## pseudomorphic In0.5Al0.5As on In0.5Ga0.5As(001), In atom (bonded to 4 As at 2.62 Å; 8.1 Å into the In0.5Ga0.5As from the interface) in a stack
HSE results
remark: one small model of the interface; the alloy is an ordered stand-in
intrinsic-atomic-orbital (IAO) charge of In (ground state): 0.24 e

## gaseous SiMe3(SMe), name: (methanethiolato)trimethylsilane
ωB97X-D3(BJ) results
Hirshfeld charge on the Si atom: 0.35 e
Hirshfeld charge on each methyl ligand: -0.07 e
Hirshfeld charge on the methanethiolato ligand: -0.11 e